DFT results

## GaAlO3 [R32]
r2SCAN meta-GGA results
highest principal lattice thermal conductivity (LTC) at 300 K from an r2SCAN phonon BTE calculation: 15.73 W/(m·K)